Calculated properties

## CaPdAuAg in I-4m2, Cd(Au) defect, substitution level 1/8
HSE results
N(E) within ~0.4 eV of EF: 0.240 states/eV per atom

## BaCa2Au2 (010) surface in Cmc21, slab thickness = 14.6 Å
DFT-LDA results
remark: doubtful
N(E) within ~0.2 eV of EF: 0.727 states/eV per atom

## Hf2Zr2C3 in P-1, (001) surface, 11.2 Å film
r²SCAN results
surface energy σ: 2.16 J/m2

## Cd5ZnS5Se in Cm
GGA-PBEsol results
heat of formation: -0.65 eV/atom

## Nb2Mn3Al (10-10) surface in P63/mmc, slab thickness = 8.3 Å
r²SCAN results
remark: doubtful: it includes the strain energy of another functional's geometry
surface energy σ: 2.65 J/m2

## RbKAu2 (010) surface in Amm2, slab thickness = 14.1 Å
DFT-LDA results
remark: doubtful
work function φ: 2.81 eV

## Al2SiO5 in Pnnm, Sb substituting for Si, 1 in 4
GGA-PBEsol results
remark: doubtful: differences from other cells or methods may come from unequal k-meshes, smearings or other settings
largest on-site spin moment: 0.165 μB

## HfInSe2 in R3m, (11-20) surface, 3.6 Å film
MS0 results
remark: doubtful: it includes the strain energy of another functional's geometry
surface energy σ: 0.38 J/m2

## BaHgSnS4 in Ama2, Bi substituting for Sn, 1 in 4
GGA-PBEsol results
remark: doubtful: the moment doesn't fit the electron count, so bands are partly filled on this k-mesh
total spin magnetic moment of the cell: 0.757 μB
largest on-site spin moment: 0.176 μB

## WMo2STeSe4 in Cm
rev-vdW-DF2 results
atomic volume: 20.9 Å3/atom

## HfZr4C5 (110) surface in I4/mmm, slab thickness = 9.3 Å
SG4 results
N(E) within ~0.2 eV of EF: 0.172 states/eV per atom

## Ta3Ru2Al in P4/mmm, neutral Al vacancy, 24-atom cell
r²SCAN results
N(E) within ~0.4 eV of EF: 0.617 states/eV per atom